Simulation summary

| Compound | Symmetry | Case | Functional | Remark | Result | lab value |
|---|---|---|---|---|---|---|
| TiCoGe | P31m | neutral B interstitial, 27-atom cell | DFT-PBE | - | max. displacement of host atoms 0.270 Å | - |
| hexagonal La2O3 | P-3m1 | (0001) surface, 12.1 Å film | DFT-PBEsol | - | valence band maximum below the vacuum level 5.5 eV | - |
| Mg2TiSnO6 | R3 | - | DFT-HSE06 | - | calculated bandgap energy 4.8 eV | - |
| MnLiAs | P4/nmm | neutral antisite As on the Mn sublattice (AsMn), 24-atom simulation cell | DFT-PBEsol | - | density of electronic states g(E) within roughly 0.4 eV on either side of the Fermi level 0.307 states/eV per atom; spin polarization near E$_{F}$ -26.67 %; total magnetization of the cell 4.168 Bohr magnetons; largest single-site spin moment (m$_{max}$) 3.419 Bohr magnetons | - |
| In$_{2}$PAs | P1 | - | DFT-r2SCAN | - | m$_{e}$* 0.04 m0 | - |
| (010)-oriented GaInS$_{3}$ surface | Cm | 7.7 Å thin film | DFT-PBE | - | surface energy γ 0.3 J/m² | - |
| ZrHfN$_{2}$ | P$\bar{6}$m2 | vanadium-on-Zr substitution, 1 out of 9 | SevenNet-0 (machine-learned potential) | - | substitution energy 1.9 eV | - |
| Cd$_{3}$Nb$_{2}$Sb$_{2}$P$_{2}$ | Cmm2 | - | DFT-r2SCAN | - | density of electronic states g(E) within roughly 0.4 eV on either side of the Fermi level 0.601 states/eV per atom | - |
| Sn$_{4}$TaS$_{10}$ | P$\bar{3}$m1 | neutral missing Sn atom (VSn) (site 2 of 2), relative to the pure elements, supercell of 45 atoms | optB88-vdW | - | E$_{form}$ 5.5 eV | - |
| (010)-oriented Mo$_{5}$Nb surface | Cmmm | 6.7 Å thin film | PET-MAD-S 1.6 (machine-learned potential) | - | surface energy γ 2.9 J/m² | - |
| LiMg2 | P-3m1 | Pb substituting for Mg (next to 12 Mg), 1 in 16 | DFT-PBEsol | doubtful | substitution energy -0.4 eV | - |
| (111)-oriented aluminum surface | - | 7.0 Å thin film | DFT-PBE | - | surface energy γ 0.9 J/m² | Al (Fm-3m): mean surface energy 1.14 J/m² (in ultra high vacuum or helium) |
| titanium orthosilicate | Pmc2$_{1}$ | - | SevenNet-l3i5 (machine-learned potential) | - | G$_{VRH}$ 22.68 GPa; E$_{Hill}$ 47.38 GPa; ν$_{VRH}$ 0.045; longitudinal acoustic velocity (polycrystalline average) 4.912 km/s; transverse acoustic velocity v$_{T}$ in polycrystalline form 3.391 km/s; Θ$_{D}$ (elastic) 407.2 K | - |
| (11$\bar{2}$0)-oriented AlScN$_{2}$ surface | R$\bar{3}$m | 9.2 Å thin film | DFT (LDA) | - | calculated bandgap energy 0.9 eV | - |
| (010)-oriented Ba$_{2}$GeSi surface | Amm2 | 10.0 Å thin film | WC | - | E$_{vac}$ − E$_{F}$ 2.7 eV | - |
| TaTiSi$_{4}$ | P$\bar{1}$ | - | DFT-PBE | - | density of electronic states g(E) within roughly 0.4 eV on either side of the Fermi level 0.418 states/eV per atom | - |
| γ-zirconium monohydride | - | neutral missing Zr atom (VZr), supercell of 32 atoms, under zirconium-rich conditions | DFT-PBEsol | - | E$_{form}$ 2.8 eV | - |
| lanthanum tritelluride | - | Se-on-Te substitution (SeTe) (5-fold site) in a sheet, 1 out of 24 | WC | - | E$_{vac}$ − E$_{F}$ 5.3 eV | - |
| α-lead(II) oxide | P4/nmm | sheet, 1L | r²SCAN+rVV10 | - | valence band maximum below the vacuum level 4.8 eV | - |
| SnBa$_{6}$SiO$_{10}$ | I$\bar{4}$2m | - | rigid-ion Morse (force field) | - | bulk modulus B 57 GPa | - |
| (100)-oriented C54 titanium digermanide surface | - | 5.0 Å thin film | DFT-PBEsol | - | density of electronic states g(E) within roughly 0.2 eV on either side of the Fermi level 0.728 states/eV per atom | - |
| (010)-oriented GeC$_{5}$Si$_{2}$ surface | Cm | 7.5 Å thin film | DFT (LDA) | - | E$_{vac}$ − E$_{F}$ 5.2 eV | - |
| (110)-oriented AuCoMn$_{2}$ surface | P4/mmm | 6.3 Å thin film | DFT-PBEsol | not the ground state | density of electronic states g(E) within roughly 0.2 eV on either side of the Fermi level 0.714 states/eV per atom; spin polarization near E$_{F}$ -31.39 % | - |
| (110)-oriented Cd$_{2}$SSe surface | P4/mmm | 8.3 Å thin film | DFT-PBEsol | - | calculated bandgap energy 0.0 eV | - |
| (010)-oriented FeB-type lanthanum monosilicide surface | Pnma | 5.9 Å thin film | DFT-r2SCAN | - | E$_{vac}$ − E$_{F}$ 3.0 eV | - |
| CoFeMn | P3m1 | - | MEAM (force field) | - | G$_{VRH}$ 55.66 GPa; E$_{Hill}$ 151.0 GPa; elastic stiffness c11 264.6 GPa; elastic stiffness c12 132.7 GPa; elastic stiffness c13 122.1 GPa; elastic stiffness c33 293.2 GPa | - |
| CaRuO3 | Pnma | - | HSE06+D3(BJ) | - | largest single-site spin moment (m$_{max}$) 1.175 Bohr magnetons | - |
| AlGa$_{2}$Li$_{3}$O$_{6}$ | C2/m | - | DFT-PBE | - | directional harmonic mean hole mass ⟨1/m$_{h}$*⟩⁻¹ 1.554 m0 | - |
| rock-salt TiC | Fm-3m | (110) surface, 4.6 Å film | DFT (LDA) | - | density of electronic states g(E) within roughly 0.2 eV on either side of the Fermi level 0.541 states/eV per atom | - |
| Mo$_{2}$WS$_{6}$ | Cm | - | PBE+D3(BJ) | - | calculated bandgap energy 0.8 eV | - |
| high quartz (silica) | - | - | HSE06@PBE | - | calculated bandgap energy 7.4 eV | SiO2 (amorphous, fused silica): band gap 8.7 eV |
| InBi$_{2}$SbS$_{2}$Te$_{4}$ | - | neutral antisite Bi on the Te sublattice (BiTe) (site 4 of 4) in a sheet, 20-atom simulation cell | LAK | - | total magnetization of the cell 1 Bohr magnetons; largest single-site spin moment (m$_{max}$) 0.280 Bohr magnetons | - |